DFT results

Al1 W5 in P4/mmm
functional: PBEsol
DOS within ~0.2 eV of EF: 0.941 states/eV per atom
G_Hill: 91.77 GPa
Young's modulus (Voigt–Reuss–Hill average): 246.8 GPa
elastic stiffness c11: 404.5 GPa
elastic stiffness c12: 183.3 GPa
elastic stiffness c13: 224.7 GPa

As2 Ba1 O8 Zr1 in P3̄m1
functional: HSE06
volume per atom: 16.5 A^3/atom

Cl2 Cs2 I2 Sn1 in I4/mmm, +0.8% equibiaxial strain in (100)
functional: HSE06
lowest ω_opt(Γ) (< 0 if imaginary): -89.25 cm⁻¹

Mg3 S2 Se2 Zn1 in R3m
functional: HSE06
computed band gap Eg: 3.17 eV

S2 Se1 Sn2 Te1 in P3m1, +1% uniaxial strain parallel to [11̄00]
functional: r²SCAN+D3(BJ)
remark: without LO-TO splitting
highest phonon wavenumber at q = 0 (without LO–TO splitting): 313 cm⁻¹

Ba1 Ca1 F1 P1 in P4/nmm
functional: BEEF-vdW
remark: doubtful
harmonic average of the effective mass of holes over crystal directions: 1.714 m_0

TaVSi2Sb2 in P4mm
functional: r²SCAN
unit cell dimension a: 3.600 Å
lattice parameter c: 7.992 Å
density ρ: 8.525 g/cm3
nearest-neighbor distance averaged over all atoms: 2.651 Å
average distance from Sb to its 4 nearest neighbors: 2.792 Å

ordered Sn₀.₃₇₅Si₀.₁₂₅Ge₀.₅ in Amm2
functional: vdW-DF-cx
formation enthalpy: 0.08 eV atom⁻¹